Simulation summary

HSE gives oxygen vacancy near the a-Hf$_{0.5}$Zr$_{0.5}$O$_{2}$/a-SiO$_{2}$ interface (5.6 Å into the amorphous Hf0.5Zr0.5O2 from interface 1, at a site bonded to 3 Zr) (remark: one site in one model; the glass itself may hold the carrier; not converged with the cell's size; this method missed its lab check) a vertical CTL (-1 → -2) referenced to the VBM of a-Hf$_{0.5}$Zr$_{0.5}$O$_{2}$ of 5.45 eV, a reorganisation energy released in charge state -2 after vertical charge transition from -1 of 0.68 eV, a vertical CTL (-2 → -1) referenced to the VBM of a-Hf$_{0.5}$Zr$_{0.5}$O$_{2}$ of 4.08 eV, a reorganisation energy released in charge state -1 after vertical charge transition from -2 of 0.69 eV and a ΔQ (-1/-2) of 2.7 amu^½ Å.